Q: What does ωB97X-D3(BJ) give for the Nb(CH2)(CH3)2Cl2 + CH4 abstraction channel of the gas-phase Nb(CH3)3Cl2 + CH3 reaction?
A: The entropy of activation at 298 K with respect to the free reactants (doublet channel, 1 bar standard state) is -127.5 J/(mol K) and the change in zero-point energy on going from the free reactants to the doublet transition state is -0.9 kJ mol⁻¹.